{"formula": "Bi₃GaIn₂", "sg": "No. 119", "xc": "PET-OMat-S (machine-learned potential)", "isotropic shear modulus μ (Hill approximation) [GPa]": 14.94, "isotropic Young's modulus in the Voigt–Reuss–Hill (VRH) scheme [GPa]": 38.87, "elastic stiffness constant C11 [GPa]": 56.04, "elastic stiffness constant C12 [GPa]": 16.09, "elastic stiffness constant C13 [GPa]": 25.86, "elastic stiffness constant C33 [GPa]": 44.54}
{"formula": "Li₂KBP₂", "sg": "No. 139", "xc": "DFT (PBEsol)", "lowest zone-center optical phonon frequency (negative if imaginary) [cm⁻¹]": 78.55, "one-third of the trace of the high-frequency dielectric tensor": 5.963, "static refractive index n(0) averaged over directions": 2.442}